First-principles data

At the PBEsol level, EuCa6 (R-3) (+2.4% biaxial strain in the (0001) plane, other dimensions held) shows a spin polarisation near the Fermi level of 12.67 %, a largest spin moment on one atom of 7.149 μB, an energy relative to the unstrained cell of 6.362 meV/atom and a mean in-plane stress, positive in tension of 0.964 GPa.
At the r2SCAN level, cubic Cs2NaTiCl6 (Fm-3m) (P = 6 GPa) shows a spin polarisation near the Fermi level of 100 % and a largest spin moment on one atom of 0.849 μB.
According to PBEsol, V3Si5C8 (P3m1) (on the lattice of Nb3Si5C8) (remark: doubtful: the cells may be in different spin or electronic states, so their differences needn't come from the stated change) has a spin polarisation near the Fermi level of 13.84 %.
At the LDA level, orthorhombic VNb2WSe8 (Pmm2) (remark: doubtful) shows a spin polarisation near the Fermi level of -1.85 %.
At the rev-vdW-DF2 level, monoclinic Sr2VNbO6 (C2/m) (ferromagnetic configuration) (remark: doubtful) shows a spin polarisation near the Fermi level of 35.19 % and a largest spin moment on one atom of 0.705 μB.
At the PBEsol level, EuZnIn (Imm2) (+0.8% biaxial strain in the (001) plane) shows a spin polarisation near the Fermi level of 72.20 %, a largest spin moment on one atom of 6.819 μB, an energy relative to the unstrained cell of 0.848 meV/atom and a mean in-plane stress, positive in tension of 0.690 GPa.
According to PBEsol, cubic Rh4Co4Hg4Al3Ga (P-43m) (P = 6 GPa) has a spin polarisation near the Fermi level of -14.03 % and a largest spin moment on one atom of 0.183 μB.
At the r²SCAN+rVV10 level, rhombohedral CrP2Se6 (R3) (remark: doubtful: the average over energy may be far from the value at the Fermi level itself, and can even change the other way) shows a spin polarisation near the Fermi level of 87.87 %.
According to PBEsol, tetragonal UFe2Ge2 (I4/mmm) (uniaxially strained by +1% along [001]) has a spin polarisation near the Fermi level of 49.89 %, a largest spin moment on one atom of 1.414 μB, an energy relative to the unstrained cell of 1.075 meV/atom and a uniaxial stress, positive in tension of 1.818 GPa.
According to vdW-DF, tetragonal BaSrFe2O6 (P4/mmm) (+4.5% [001]/[100] shear strain) (remark: doubtful) has a spin polarisation near the Fermi level of -24.63 %.
According to PBEsol, Ru2Al2Co (R3m) has a spin polarisation near the Fermi level of -4.95 %.
At the SCAN level, tetragonal Sc3CoPt2 (P4/mmm) (ε_biax = +0.75% in the (001) plane) (remark: doubtful) shows a spin polarisation near the Fermi level of 28.39 % and a largest spin moment on one atom of 1.411 μB.